compound, theory, remark, result
single Cr adatom on a MoSe2 monolayer, HSE06//r²SCAN+rVV10, the same calculation in r2SCAN+rVV10 missed its lab check on barriers, lowest-barrier direction's hop activation energy 0.146 eV
"a single Hf adatom on TiN(111), with a full layer of O in the places of the next N", r²SCAN+rVV10, this method missed its lab check on barriers; an idealized termination, lowest-barrier direction's hop activation energy 1.225 eV
individual O atom on the (110) surface of Nb, PBEsol, the same calculation in r2SCAN+rVV10 missed its lab check on barriers, lowest-barrier direction's hop activation energy 0.581 eV
individual Ni atom on the (111) surface of Au, PBEsol, the same calculation in r2SCAN+rVV10 missed its lab check on barriers, lowest-barrier direction's hop activation energy 0.155 eV; adatom–substrate atom exchange barrier 0.927 eV
individual Sb atom on the (110) surface of Cu, RPBE, the same calculation in r2SCAN+rVV10 missed its lab check on barriers, lowest-barrier direction's hop activation energy 0.317 eV; Ea for hopping along the second-fastest diffusion direction 1.298 eV; adatom–substrate atom exchange barrier 0.469 eV
individual Ga atom on the (110) surface of W, r²SCAN+rVV10, this method missed its lab check on barriers, lowest-barrier direction's hop activation energy 0.533 eV
Re/1T-SnS2 monolayer (single adatom), r²SCAN+rVV10, "this method missed its lab check on barriers; a lower site may have been missed; the adatom is metastable, as it's lower once it enters or rearranges the surface; it may sink or react before it hops; may depend on the cell and k-mesh", lowest-barrier direction's hop activation energy 2.324 eV
single Zr adatom on clean MgO(100), HSE06//r²SCAN+rVV10, the same calculation in r2SCAN+rVV10 missed its lab check on barriers; functionals disagree on its spin, lowest-barrier direction's hop activation energy 0.662 eV